Calculated properties

* c-boron nitride, B vacancy (V_B), charge -1, spin 1, about Cs symmetry, nucleus: B with 4 N at 1.49 to 1.58 Å, 3.06 Å from the atom with the most spin: DD-PBE0 on HSE06 geometries ¹¹B Fermi contact term A_iso -6.03 MHz, dipolar hyperfine coupling T of ¹¹B (A∥ = a_iso + 2T) 0.83 MHz, ¹¹B quadrupolar coupling constant CQ -0.86 MHz, spin density integrated over the atom's Voronoi cell -0.006 electrons